Computed values

Calculations on a Ga atom (bonded to 5 O; to 4 O without the defect; 2.58 Å from the defect) at interstitial H (charge -1; as a hydroxyl; nearest metals Ga at 2.5 Å, Zn at 2.5 Å, Ga at 2.6 Å, Ga at 2.7 Å and Ga at 2.9 Å) in amorphous Ga-Zn oxide (Ga:Zn = 5:1) with r²SCAN (remark: such values missed their lab check; a learned potential made the glass; metals trap two of the electrons) yield a ⁷¹Ga NMR quadrupolar coupling parameter C_Q of 11.3 MHz and an asymmetry parameter of the nuclear quadrupole interaction of 0.32.
With r²SCAN, we obtain for an O atom (bonded to 1 In and 2 Ga; 3.98 Å from the defect) at interstitial H (charge -1; as H on metal; nearest metals Ga at 1.6 Å, In at 2.1 Å, Ga at 3.0 Å, Ga at 3.1 Å and Ga at 3.4 Å) in amorphous In-Ga oxide (In:Ga = 2:1) (remark: such values missed their lab check; a learned potential made the glass; usually not the lowest form at this charge) a C_Q (e²qQ/h) of ¹⁷O of 4.77 MHz and an asymmetry parameter of the nuclear quadrupole interaction of 0.80.
Calculations on a Coᵢ center in 2H-aluminum nitride (defects of charge -1 at 1×10²⁰ cm⁻³, no scattering by free electrons or holes, mean over crystal directions) with r²SCAN + T-matrix and Boltzmann transport (remark: this method missed its lab check on dopants that give free carriers; the defect's scattering is probably a little low) yield a lattice thermal conductivity κL at room temperature for a boundary mean free path of 20 nm of 26.0 W/(m K), a lattice thermal conductivity κL at room temperature for a boundary mean free path of 100 nm of 50.0 W/(m K) and a lattice thermal conductivity κL at room temperature for a boundary mean free path of 1000 nm of 81.2 W/(m K).
Calculations on an O atom (bonded to 2 In and 2 Zn; 3.11 Å from the defect) at interstitial H (charge -1; as H on metal; nearest metals In at 1.9 Å, In at 2.1 Å, Ga at 2.3 Å, Ga at 2.6 Å and In at 2.8 Å) in amorphous 10:1:1 indium-gallium-zinc oxide with r²SCAN (remark: such values missed their lab check; a learned potential made the glass; usually not the lowest form at this charge; the sign means little, as η is near 1) yield a C_Q (e²qQ/h) of ¹⁷O of 2.93 MHz and an asymmetry parameter of the nuclear quadrupole interaction of 0.95.
Calculations on the ligand transfer F* + HBr → Br* + HF, which hands Br to the added Zr atom (originally bonded to 6 F) on β-phase ZrF₄(100) with a single added ZrF₄ unit (periodic surface cell, 1.54 nm² in area) with RPBE//r²SCAN+rVV10 (remark: r2SCAN+rVV10 missed its lab check on barriers) yield an E(TS) − E(adsorbed state) of 0.42 eV, an ETS − E_separated reactants of 0.43 eV and an activation energy of the reverse reaction, measured from the adsorbed products of 0.16 eV.
With r²SCAN+rVV10, we obtain for a short-circuited Mo(110)/Hf₀.₅Zr₀.₅O₂(001)/Mo(110) capacitor with a polar Pca2_1 film (film 8 cation planes thick, ordered alloy, bcc Mo coherently strained to the film, abrupt single-domain model, polarization relative to cubic fluorite, V for every outermost cation and 1/2 O added per outermost cation at the top interface, polarized away from the top interface) (remark: not checked against measurements; sensitive to spin) a normal component of the electric field within the film (negative if directed against the polarisation) of -4.1 MV/cm.
With optB86b-vdW on r²SCAN geometries, we obtain for La on Ti's site in Ti5Si3 (P63/mcm) (the lowest of the inequivalent sites, rich limits set by the pure elements or spontaneous vacancies, ignoring other compounds) (remark: not checked against measurements) a solution energy of La under Ti-rich conditions, relative to bulk La of 2.20 eV and a solution energy of La under Si-rich conditions, relative to bulk La of 0.96 eV.
Calculations on the Al_La-Ge_La complex in hexagonal lanthanum oxide (#164) (charge -1, C1 but nearly Cs symmetry, local vibrational mode: the 4th highest of 4) with r²SCAN (remark: its lab check passed, but had no case like this) yield a harmonic wavenumber ν̃ of 608 1/cm.
With harmonic transition-state theory on RPBE//rev-vdW-DF2, we obtain for the reaction Si2Cl6* → 2 SiCl3* on Si-terminated CoSi2(111) precovered with 1.8 PF3 per nm² (1.12 nm² cell) (remark: a lower path, on which other bonds change too, may exist; only an estimate, as no saddle converged; may be too fast, as any rise to the separated fragments isn't counted; the reactant is unbound in this method, so this means little) a log10 of the forward rate constant in s⁻¹ at 200 °C of -22.5, a log10 of the forward rate constant in s⁻¹ at 300 °C of -16.5 and a log10 of the forward rate constant in s⁻¹ at 400 °C of -12.2.
With HSE06, we obtain for interstitial Si near the interface of Si4O5N2 on Si(001) (0.3 Å from interface 1 on the a-Si₄O₅N₂ side, q = +2: 1 N + 3 Si neighbours, q = -2: 1 O + 2 Si neighbours) (remark: one site in one model; a metastable level; includes a wider rearrangement of the stack; the defect moves or rebonds away from this site; not converged with the cell's size; this method missed its lab check; includes rebonding) an offset ΔQ of the potential energy minima in the configuration coordinate diagram, +2/+1 of 6.8 amu^½ Å.
Calculations on the reaction AsH2* + H* → AsH* + H2(g) (elimination from an adsorbed fragment; the group's H leaves with the other site's H) at the two atoms of one dimer (Ge-AsH2 and Ge-H) on otherwise H-covered Ge(001)-2×1 (2.56 nm² cell) with transition-state theory on rev-vdW-DF2//r²SCAN+rVV10 (remark: not checked against measurements; its electronic state is in doubt) yield a decadic logarithm of the kinetic constant for passing over the barrier, k in s⁻¹, at 300 °C of 1.5, a decadic logarithm of the kinetic constant for passing over the barrier, k in s⁻¹, at 400 °C of 3.4 and a decadic logarithm of the kinetic constant for passing over the barrier, k in s⁻¹, at 500 °C of 4.8.
Calculations on a primary N recoil in disilicon dinitride oxide (sinoite-type, c < b < a setting, 3-coordinated by Si, 200-atom cell, T = 0 K, PKA direction ~3° from [1̄00], 76° from the closest bond direction, passing 0.2 Å from the N atom 3.9 Å ahead, one run, E_PKA = 18.8 eV) with r²SCAN molecular dynamics yield a kinetic energy of the primary knock-on atom at 294.37 fs of 0.17 eV.
With HSE06, we obtain for the F_O-Y_Zr complex in baddeleyite (zirconia) (charge-state-specific ground-state geometry) (remark: not checked against measurements) a lowest principal elastic dipole moment at charge 0 (positive sign: defect expands the lattice) of 5.0 eV, a second-largest principal component of the elastic dipole tensor for charge state 0 (positive if the defect expands the lattice) of 8.1 eV and a largest eigenvalue of the defect force-dipole tensor at charge 0 (positive when the defect expands the lattice) of 11.6 eV.
Calculations on an O atom (neighbours Zn at 1.98 Å (which has 4 O), In at 2.05 Å (4 O), In at 2.22 Å (6 O); 2.28 Å from the defect) at an O vacancy (charge +2; the missing O was bonded to 3 In and 1 Zn; nearest metals Zn at 2.1 Å, In at 2.2 Å, In at 2.4 Å, In at 2.6 Å and In at 3.5 Å) in amorphous 2:1:3 indium-gallium-zinc oxide (broadening width 1 eV, energies corrected to reproduce the experimental peak in ZnO) with r²SCAN with a full core hole (remark: such values missed their lab check; a learned potential made the glass; includes a lasting rearrangement of the glass) yield an O K-edge absorption threshold (taken at a cross-section of 0.25 Mb) of 531.15 eV, an E_centroid (O K-edge XAS, 528–548 eV) of 538.17 eV, an energy position of peak 1 of 4 in the O K-edge X-ray absorption near-edge structure of 532.4 eV, an O K-edge absorption peak energy (2nd of 4 peaks) of 534.3 eV, an O K-edge absorption peak energy (3rd of 4 peaks) of 539.9 eV and an energy of the 4th of 4 peaks in the oxygen K-edge X-ray absorption spectrum of 545.7 eV.
Calculations on a C atom (in C2H5Zn; bonded to 3 H and C) of the adsorbed product of the step O-H* + ZnEt2 → O-ZnEt* + C2H6 on Si₀.₅Ge₀.₅(100) with every Si–Ge dimer saturated by OH (on Si) and H (on Ge), adjacent dimers in a row oppositely oriented (adsorption density 0.82 nm⁻²) with PBEsol ΔSCF on r²SCAN+rVV10 geometries (remark: not checked against measurements; one random arrangement of the alloy; the product may have lower forms) yield a C 1s binding energy shift vs. C bonded to 3 H and C in gas-phase DEZ of -0.68 eV.
With HISS + one-dimensional multiphonon theory with HSE06 coupling, we obtain for the Sc_Hf-Cuᵢ complex in monoclinic hafnium oxide (M_tot = 0 μ_B at q = +2, M_tot = 1 μ_B at q = +1) (remark: the host also self-traps holes; such values missed their lab check badly, and real capture can be far faster) a direct multiphonon-emission cross section for valence-band hole capture at room temperature, q = +1 of 2.3e-17 cm².